Computed values

formula & space group & method & energy at which direct absorption first reaches 1 per micrometre [eV] & calculated absorption threshold measured from the band-gap energy [eV] & energy at which direct absorption first reaches 10 per micrometre [eV] & α$_{dir}$(589 nm) [per μm] & ideal solar conversion efficiency of a 0.5 micron thick PV cell without phonon-assisted absorption [%] \\
\hline
BaSr2SnO5 & Immm & r2SCAN shifted to the HSE06 gap & 4.70 & 0.38 & 5.41 & 0.00 & 0.0 \\